DFT results

formula, case, theory, remark, C_Q (e²qQ/h) of ¹¹⁵In [MHz]
reduced-density amorphous InGaZnO4 (ρ = 5.24 g cm⁻³), "In atom (bonded to 5 O; to 6 O without the defect; 2.66 Å from the defect) at an O vacancy (charge +2; the missing O was bonded to 2 In and 2 Zn; nearest metals In at 2.4 Å, Zn at 2.4 Å, Zn at 2.5 Å, In at 2.7 Å and Ga at 3.4 Å)", HSE06 on r2SCAN geometries, "such values missed their lab check, which had only other elements; a learned potential made the glass", 305